At the DFT (r2SCAN) level, PmScSiO5 in P2_1/c (remark: 4f moments left out) shows a net moment of 0.00 μB per atom.
At the r2SCAN+rVV10 level, Zn3Bi in Cmcm shows a volume of 20.4 Å³ per atom.
At the DFT (r2SCAN) level, ZnMoN2 in R3m shows a density of 7.53 g/cm³, an energy above competing phases of 8 meV/atom and a cohesive energy of 4.60 eV/atom.
At the hybrid DFT (HSE06) level, AgCd2FeTe4 in I-42m shows a calculated least direct gap of 1.14 eV.
At the r2SCAN+rVV10 level, CuSnO3 in Ibca shows an energy of formation of -1.41 eV per atom.
At the DFT (r2SCAN) level, Co4Ge5 in C2/m shows a largest atomic moment of 1.27 μB, a magnetisation of 0.00 T, a size of the spin polarisation at Fermi level of 0.00 % and a lead of parallel spins over the best other order of -22 meV per magnetic atom.
At the DFT (r2SCAN) level, Pb2ScOsO6 in Ima2 shows a density of 8.51 g/cm³, an energy above competing phases of 121 meV/atom, a cohesive energy of 5.26 eV/atom and a states at Fermi level of 0.25 per eV per atom.
At the r2SCAN+rVV10 level, PtIn2Te5 in C2/m shows a net moment of 0.00 μB per atom.